DFT results

1. tetragonal CuHg2GaS4 (space group #82), Ag-on-Hg substitution (Ag_{Hg}) (site 2 of 2), dopant: Ag, 10%: DFT-r2SCAN lattice constant a 5.665 Å, c lattice constant 10.90 Å, average distance from the impurity site to the 4 nearest atoms 2.544 Å, relative change in volume per atom -0.551 %
2. monoclinic HfSnSSe3 (space group #10), Ga-on-Sn substitution (Ga_{Sn}) (next to 2 S and 4 Se), on 1 of 4 sublattice sites: r²SCAN+D3(BJ) lattice constant a 6.621 Å, b 3.708 Å, c lattice constant 12.01 Å, average distance from the impurity site to the 6 nearest atoms 2.653 Å, relative change in volume per atom -2.841 %
3. Ta2VMo3 (space group P4/mmm): DFT-r2SCAN lattice constant a 3.171 Å, c lattice constant 9.482 Å, D_calc 12.20 g/cc, mean NN distance 2.729 Å, shortest interatomic contact 2.694 Å
4. trigonal ZrTi2SnS8 (space group #156): r²SCAN+D3(BJ) lattice constant a 3.547 Å, c lattice constant 23.44 Å
5. ZrTiNb2N4 (space group P3m1): DFT-r2SCAN lattice constant a 3.014 Å, c lattice constant 10.89 Å, D_calc 7.388 g/cc, mean NN distance 2.183 Å, shortest interatomic contact 2.121 Å
6. monoclinic Ga2AlAsSe3 (space group #8), Ge-on-Al substitution (Ge_{Al}), on 1 of 6 sublattice sites: DFT-r2SCAN lattice constant a 13.07 Å, b 3.926 Å, c lattice constant 6.824 Å, average distance from the impurity site to the 4 nearest atoms 2.540 Å, relative change in volume per atom 0.543 %
7. orthorhombic Be3ZnS2Se2 (space group #35), As-on-S substitution (As_{S}), on 1 of 8 sublattice sites: DFT-r2SCAN lattice constant a 7.323 Å, b 7.342 Å, c lattice constant 5.133 Å, average distance from the impurity site to the 4 nearest atoms 2.295 Å, relative change in volume per atom 1.116 %
8. rhombohedral Ba3W2O9 (space group #166), Sr-on-Ba substitution (Sr_{Ba}) (site 1 of 2), on 1 of 12 sublattice sites: DFT-HSE06 lattice constant a 5.712 Å, c lattice constant 20.95 Å, average distance from the impurity site to the 12 nearest atoms 2.783 Å, relative change in volume per atom -0.637 %
9. trigonal HfTi7Al2N6 (space group #156), B-on-N substitution (B_{N}) (site 1 of 6), dopant: B, 16.7%: DFT-r2SCAN lattice constant a 3.036 Å, c lattice constant 23.80 Å, average distance from the impurity site to the 6 nearest atoms 2.179 Å, relative change in volume per atom 2.750 %
10. TaSe2 (space group Cm): r²SCAN+D3(BJ) lattice constant a 6.008 Å, b 3.471 Å, c lattice constant 12.77 Å, D_calc 8.560 g/cc, mean NN distance 2.590 Å, average nearest-neighbor distance around Se (CN = 3) 2.592 Å [measured: TaSe2 (α): density 8.6 g/cm³]
11. hexagonal PdPtGe (space group #186): DFT-r2SCAN lattice constant a 4.090 Å, c lattice constant 6.619 Å
12. monoclinic Ba3Mg2In7 (space group #12): DFT-r2SCAN lattice constant a 11.18 Å, b 6.455 Å, c lattice constant 10.50 Å
13. HfAu4Ga, (100)-oriented film, thickness ≈ 7 Å, indexed as {110} in the underlying tetragonal cell: DFT-PBEsol lattice constant a 4.892 Å, b 8.654 Å, mean NN distance 2.806 Å, thickness d from the bottommost to the topmost atom 4.983 Å
14. orthorhombic WInO4 (space group #65): DFT-r2SCAN lattice constant a 6.771 Å, b 7.001 Å, c lattice constant 3.046 Å
15. Ba9LaAu4Bi2 (space group C2/m), far pair: DFT-r2SCAN lattice constant a 12.82 Å, b 15.15 Å, c lattice constant 12.79 Å, minimum La–La separation 9.047 Å
16. rhombohedral Ba2Pt6SiAs (space group #166): DFT-r2SCAN lattice constant a 6.709 Å, c lattice constant 16.38 Å, D_calc 12.08 g/cc, mean NN distance 2.604 Å, shortest interatomic contact 2.435 Å
17. hexagonal IrAl3 (space group #194), In-on-Al substitution (In_{Al}) (3-fold site), dopant: In, 16.7%: DFT-r2SCAN lattice constant a 4.409 Å, c lattice constant 7.738 Å, average distance from the impurity site to the 3 nearest atoms 2.546 Å, relative change in volume per atom 6.502 %
18. YCu3Ga2 (space group P63/mmc): DFT-r2SCAN lattice constant a 4.096 Å, c lattice constant 13.24 Å
19. orthorhombic Na2LiBiO4 (space group #69): DFT-r2SCAN lattice constant a 6.233 Å, b 6.229 Å, c lattice constant 10.34 Å, D_calc 5.393 g/cc, mean NN distance 2.147 Å, average nearest-neighbor distance around Li (CN = 6) 2.507 Å
20. Ta2Ru3Co3 (space group P-4m2): DFT-r2SCAN lattice constant a 3.763 Å, c lattice constant 7.443 Å
21. tetragonal VRuNiGa (space group #119), Fe-on-Ni substitution (Fe_{Ni}), on 1 of 8 sublattice sites: DFT-r2SCAN lattice constant a 3.855 Å, c lattice constant 6.840 Å, average distance from the impurity site to the 12 nearest atoms 2.635 Å, relative change in volume per atom 0.297 %
22. rhombohedral ordered Cd0.5Zn0.5Te (space group #160), Cu-on-Cd substitution (Cu_{Cd}), on 1 of 7 sublattice sites: DFT-r2SCAN lattice constant a 4.429 Å, c lattice constant 21.88 Å, average distance from the impurity site to the 4 nearest atoms 2.568 Å, relative change in volume per atom -2.629 %
23. chalcopyrite AgGaS2 (space group I-42d): DFT-r2SCAN lattice constant a 5.749 Å, c lattice constant 10.40 Å [measured: a = 5.755 Å]
24. anatase (TiO2), Nb-on-Ti substitution (Nb_{Ti}), 25% Nb-doped, under -1% (001) epitaxial strain: DFT-PBEsol lattice constant a 3.736 Å, c lattice constant 10.01 Å, average distance from the impurity site to the 6 nearest atoms 1.972 Å, relative change in volume per atom 2.959 %
25. SrCo2PAs (space group I4mm): DFT-PBEsol lattice constant a 3.779 Å, c lattice constant 11.64 Å
26. SrPt2Zn3 (space group P6/mmm): DFT-r2SCAN lattice constant a 5.576 Å, c lattice constant 4.086 Å
27. rhombohedral RbMg4Sb3 (space group #166): DFT-r2SCAN lattice constant a 4.740 Å, c lattice constant 38.85 Å
28. L21 TiCu2Al, Ru-on-Ti substitution (Ru_{Ti}), on 1 of 8 sublattice sites: DFT-r2SCAN lattice constant a 5.967 Å, average distance from the impurity site to the 8 nearest atoms 2.644 Å, relative change in volume per atom -0.678 %
29. rhombohedral Ca4MgIn3 (space group #166), Si-on-In substitution (Si_{In}) (14-fold site), on 1 of 12 sublattice sites: DFT-r2SCAN lattice constant a 5.424 Å, c lattice constant 26.64 Å, average distance from the impurity site to the 14 nearest atoms 3.530 Å, relative change in volume per atom -1.603 %
30. monoclinic Ca2Ag2Al3 (space group #12), Cd-on-Ag substitution (Cd_{Ag}), on 1 of 12 sublattice sites: DFT-r2SCAN lattice constant a 10.63 Å, b 4.488 Å, c lattice constant 7.009 Å, average distance from the impurity site to the 10 nearest atoms 3.041 Å, relative change in volume per atom 0.687 %
31. tetragonal HfPd6Al (space group #123), Ag-on-Pd substitution (Ag_{Pd}) (next to 4 Hf and 8 Pd), on 1 of 24 sublattice sites: DFT-r2SCAN lattice constant a 3.968 Å, c lattice constant 7.737 Å, average distance from the impurity site to the 12 nearest atoms 2.820 Å, relative change in volume per atom 0.445 %
32. hexagonal Nb2MoN3 (space group #187), O-on-N substitution (O_{N}) (site 2 of 3), on 1 of 24 sublattice sites: DFT-r2SCAN lattice constant a 2.949 Å, c lattice constant 16.68 Å, average distance from the impurity site to the 6 nearest atoms 2.238 Å, relative change in volume per atom 0.187 %